r2SCAN+rVV10 run on hydroxylated monoclinic ZrO2(-111), with 4.5 bridging OH per nm², after adsorbing 6.0 HCl per nm², 1.33 nm² cell (remark: a rebuilt layer, which a real surface needn't reach; from a provisional projection) finished: mean Cl-Zr ICOHP (added Cl bonded to 1 Zr) = -3.77 eV, mean Cl-Zr bond order ICOBI (added Cl bonded to 1 Zr) = 0.64